Simulation summary

crystal  space group  functional  result
MnW₄V₅  P4/mmm, tetragonal  r2SCAN+SOC  mL(Mn) with spins along the c direction 0.013 μB; m_orb(Mn) for M ∥ [110] 0.018 μB
α-NaMnO2  C2/m  r2SCAN+SOC  m_orb(Mn) for M ∥ [1 −0.15 −0.91] -0.018 μB; m_orb(Mn) for M ∥ [−0.91 1 −0.95] -0.001 μB
Cr₂MnTeO₈  Cmmm, orthorhombic  r2SCAN+SOC  Mn orbital moment for magnetization along the b axis -0.014 μB; mL(Mn) with spins along the c direction -0.005 μB
PdFe₃P₄  Pm, monoclinic  r2SCAN+SOC  m_orb(Pd) for M ∥ [1 0 0.05] 0.004 μB